Task: estimate the MACE-MPA-0+D3(BJ) (machine-learned potential) result for Al₂HgSiO₆ (P3̄m1, no. 164).
Answer: C11 256.8 GPa, C12 144.5 GPa, C13 61.32 GPa, C33 101.3 GPa and C44 -20.30 GPa

Q: What does SevenNet-0 (machine-learned potential) give for BiAg₂Sb (P6̄m2, no. 187)?
A: The C11 is 53.42 GPa, the C12 is 89.05 GPa, the C13 is 60.68 GPa, the C33 is 115.0 GPa and the C44 is 9.15 GPa.

Task: estimate the MACE-MPA-0 (machine-learned potential) result for ScNaTe₂ (I4/mcm, no. 140) (remark: doubtful: the cell is unstable against strain in DFT).
Answer: C11 -4.69 GPa, C12 45.10 GPa, C13 6.26 GPa, C33 76.58 GPa and C44 -8.46 GPa

Q: What does AM05 give for cubic vanadium monoxide (remark: not the ground state; doubtful: the cell is unstable against strain in DFT)?
A: The C11 is 502.1 GPa, the C12 is 156.1 GPa and the C44 is -76.72 GPa.

Q: What does PBEsol give for HgAuPd₂ (Fm3̄m, no. 225) (remark: doubtful: the cell is unstable against strain in DFT)?
A: The C11 is 150.0 GPa, the C12 is 176.8 GPa and the C44 is 95.28 GPa.

Q: What does PET-OMat-S (machine-learned potential) give for Sn2CdSeTe2 (P3m1)?
A: The C11 is 48.71 GPa, the C12 is 29.65 GPa, the C13 is 15.82 GPa, the C33 is 28.72 GPa and the C44 is 1.44 GPa.

Task: estimate the PBE+D3(BJ) result for BiLiO₂ (P4mm, no. 99) (remark: doubtful: the cell is unstable against strain in DFT).
Answer: C11 114.9 GPa, C12 124.0 GPa, C13 13.44 GPa, C33 50.73 GPa and C44 7.62 GPa

Task: estimate the PET-OMAD-S (machine-learned potential) result for W₃Hf₂N₅ (R3̄m, no. 166).
Answer: C11 372.3 GPa, C12 298.5 GPa, C13 254.3 GPa, C33 405.4 GPa and C44 174.2 GPa

Q: What does PBEsol give for BScN2 (P-4m2) (remark: doubtful: the cell is unstable against strain in DFT)?
A: The C11 is 341.1 GPa, the C12 is 100.5 GPa, the C13 is 148.3 GPa, the C33 is 436.1 GPa and the C44 is -183.8 GPa.

Q: What does PET-OMat-S (machine-learned potential) give for HfSi4C5 (R3m)?
A: The C11 is 378.6 GPa, the C12 is 99.27 GPa, the C13 is 62.48 GPa, the C33 is 455.7 GPa and the C44 is -35.83 GPa.

Q: What does PET-MAD-S 1.6 (machine-learned potential) give for InNaBr₄ (R3̄m, no. 166)?
A: The C11 is 29.59 GPa, the C12 is 41.24 GPa, the C13 is 19.00 GPa, the C33 is 32.21 GPa and the C44 is 15.86 GPa.

Task: estimate the PET-MAD-S 1.6 (machine-learned potential) result for PbCdSTe (P3m1, no. 156).
Answer: C11 55.52 GPa, C12 26.80 GPa, C13 17.59 GPa, C33 45.22 GPa and C44 -24.26 GPa

Task: estimate the SevenNet-0 (machine-learned potential) result for LaScO₃ (lanthanum scandate) (P3m1, no. 156).
Answer: C11 148.0 GPa, C12 146.7 GPa, C13 52.11 GPa, C33 96.03 GPa and C44 41.98 GPa

Q: What does PBEsol give for AlCu (Pm3̄m, no. 221) (remark: doubtful: the cell is unstable against strain in DFT)?
A: The C11 is 115.0 GPa, the C12 is 135.6 GPa and the C44 is 52.97 GPa.

Task: estimate the PET-OMat-S (machine-learned potential) result for Ga₆CuCo (P6̄m2, no. 187).
Answer: C11 53.56 GPa, C12 126.9 GPa, C13 51.61 GPa, C33 95.77 GPa and C44 -2.42 GPa

Task: estimate the PET-OMat-S (machine-learned potential) result for AlTlZrAs₂ (P4̄m2, no. 115).
Answer: C11 42.51 GPa, C12 32.45 GPa, C13 18.25 GPa, C33 43.01 GPa and C44 -0.79 GPa

Task: estimate the PET-OMat-S (machine-learned potential) result for Pt2NiSi6 (P-3m1).
Answer: C11 151.8 GPa, C12 126.7 GPa, C13 141.6 GPa, C33 160.4 GPa and C44 -9.04 GPa

Q: What does PBE+D3(BJ) give for ZnSnO2 (P4mm) (remark: doubtful: the cell is unstable against strain in DFT)?
A: The C11 is 90.53 GPa, the C12 is 83.86 GPa, the C13 is 9.68 GPa, the C33 is 20.58 GPa and the C44 is -5.15 GPa.

Task: estimate the PBE result for Zr₂HfSiO₈ (I4̄, no. 82) (remark: doubtful: the cell is unstable against strain in DFT).
Answer: C11 325.7 GPa, C12 238.1 GPa, C13 119.1 GPa, C33 317.0 GPa and C44 -11.01 GPa

Q: What does MACE-MPA-0 (machine-learned potential) give for AlNbO₄ (aluminium niobate) (P4̄m2, no. 115)?
A: The C11 is 332.0 GPa, the C12 is 256.9 GPa, the C13 is 78.17 GPa, the C33 is 265.1 GPa and the C44 is -423.8 GPa.

Q: What does PET-OMat-S (machine-learned potential) give for bcc metallic lead (remark: doubtful: the cell is unstable against strain in DFT)?
A: The C11 is 35.21 GPa, the C12 is 44.54 GPa and the C44 is 17.33 GPa.

Task: estimate the PET-OMat-S (machine-learned potential) result for MoAl₂ (Fm3̄m, no. 225) (remark: doubtful: the cell is unstable against strain in DFT).
Answer: C11 59.83 GPa, C12 95.73 GPa and C44 -24.31 GPa

Task: estimate the PET-OMat-S (machine-learned potential) result for AgAuCa₂Sb₄ (P4̄m2, no. 115).
Answer: C11 84.12 GPa, C12 29.82 GPa, C13 34.87 GPa, C33 63.62 GPa and C44 -33.58 GPa

Task: estimate the PBE+D3(BJ) result for Sn₂CO₂ (I4̄m2, no. 119) (remark: doubtful: the cell is unstable against strain in DFT).
Answer: C11 218.1 GPa, C12 55.28 GPa, C13 46.06 GPa, C33 98.13 GPa and C44 -46.15 GPa

Q: What does PBE give for CdSiN₂ (P3m1, no. 156) (on the lattice of ZnSiN2)?
A: The C11 is 291.3 GPa, the C12 is 215.1 GPa, the C13 is 239.6 GPa, the C33 is 586.7 GPa and the C44 is -162.9 GPa.

Q: What does SevenNet-l3i5 (machine-learned potential) give for LuYSc₂O₆ (P3m1, no. 156)?
A: The C11 is 250.2 GPa, the C12 is 155.3 GPa, the C13 is 101.1 GPa, the C33 is 162.8 GPa and the C44 is 74.03 GPa.

Task: estimate the PET-OMat-S (machine-learned potential) result for FeBi₂LaO₆ (R3, no. 146).
Answer: C11 136.9 GPa, C12 114.4 GPa, C13 50.25 GPa, C33 99.03 GPa and C44 23.97 GPa

Task: estimate the EAM (force field) result for TiCo2Al (P4/mmm).
Answer: C11 175.8 GPa, C12 23.62 GPa, C13 114.0 GPa, C33 174.3 GPa and C44 67.38 GPa

Task: estimate the SevenNet-l3i5 (machine-learned potential) result for CaB₁₂Si (P4/mmm, no. 123).
Answer: C11 328.4 GPa, C12 52.32 GPa, C13 56.08 GPa, C33 350.9 GPa and C44 -22.42 GPa

Task: estimate the MACE-MPA-0 (machine-learned potential) result for RuCo₂Si (Fm3̄m, no. 225) (remark: doubtful: the cell is unstable against strain in DFT).
Answer: C11 160.6 GPa, C12 280.3 GPa and C44 -60.61 GPa

Q: What does PET-MAD-S 1.6 (machine-learned potential) give for InBN2 (R3m)?
A: The C11 is -102.8 GPa, the C12 is 472.5 GPa, the C13 is 121.8 GPa, the C33 is 555.3 GPa and the C44 is 49.28 GPa.

Task: estimate the SevenNet-l3i5 (machine-learned potential) result for AlMgSi (P4/nmm, no. 129) (on the lattice of NaAlSi).
Answer: C11 37.08 GPa, C12 19.22 GPa, C13 30.08 GPa, C33 49.67 GPa and C44 -1.71 GPa